Simulation summary

| compound | system | functional | result |
|---|---|---|---|
| monoclinic HfO2, space group P21/c, doped with lanthanum (6.25% of cation sites) and containing 1.56% compensating oxygen vacancies | +3% biaxial strain relative to the polar phase's (001) plane, lowest-energy orientation for this phase, one Hf30La2O63 SQS cell | r2SCAN+rVV10 | mean Z* of La 4.29 e; mean Z* of Hf 5.11 e; mean Z* of O -2.57 e |
| HfO2 (polar orthorhombic, Pca2_1) co-doped with La on 6.25% and Sc on 6.25% of cation sites, with charge-compensating vacancies on 3.12% of the O sublattice | stress-free, Hf28La2Sc2O62 SQS supercell, one configuration | r2SCAN+rVV10 | mean Z* of La 4.27 e; mean Z* of Hf 5.15 e; mean Z* of Sc 4.01 e; mean Z* of O -2.59 e |